Q: What does HSE06 give for Ta2As3P in P1?
A: The formation energy referenced to the C2/m phases of TaP2 and TaAs2 is 8.884 meV atom⁻¹.